Calculated properties

Calculations on Sr3Ga4 (Immm) with r²SCAN yield a states at the Fermi level of 0.59 per eV per atom.
Calculations on TiTaTe4 (C2/m) with r2SCAN+rVV10 yield a states at the Fermi level of 0.53 per eV per atom.
Calculations on Co4Ga3Sn (R-3m) with r²SCAN yield a states at the Fermi level of 0.28 per eV per atom.
With r²SCAN, we obtain for Nb2RuIr (P4/mmm) a states at the Fermi level of 1.01 per eV per atom.
With r²SCAN, we obtain for LaMg14Ni (Amm2) a states at the Fermi level of 0.45 per eV per atom.
With r²SCAN, we obtain for ScZrIn (P63/mmc) a states at the Fermi level of 0.39 per eV per atom.
Calculations on La3Pd20Ge6 (Fm-3m) with r²SCAN yield a states at the Fermi level of 0.38 per eV per atom.
Calculations on Ca2Ag5Au4 (Fmmm) with r²SCAN yield a states at the Fermi level of 0.30 per eV per atom.